Computed values

MgIn2GeO6 (space group P-6m2), at a pressure of 16 GPa by DFT-PBE (remark: doubtful) -> lattice constant a 3.377 Å
gallium aluminum nitride (Ga5AlN6) (space group P31m), +3% biaxial strain parallel to (0001) by DFT-PBEsol -> lattice constant a 5.653 Å, cell length c 5.081 Å, volumetric mass density 5.428 g/cm3, avg. NN distance r_NN 1.944 Å, smallest first-neighbour distance of aluminum 1.905 Å, longest center-to-vertex distance in the Al coordination polyhedron 1.930 Å
titanium molybdenum nitride (TiMoN2) (space group P4/mmm) by DFT (r2SCAN) -> lattice constant a 3.026 Å, cell length c 4.297 Å, volumetric mass density 7.255 g/cm3, avg. NN distance r_NN 2.139 Å
Al2B2N3Sb (space group Amm2) by DFT-PBEsol -> lattice constant a 2.917 Å, lattice parameter b 7.666 Å, cell length c 10.14 Å, volumetric mass density 3.507 g/cm3, avg. NN distance r_NN 1.661 Å, smallest first-neighbour distance of boron 1.432 Å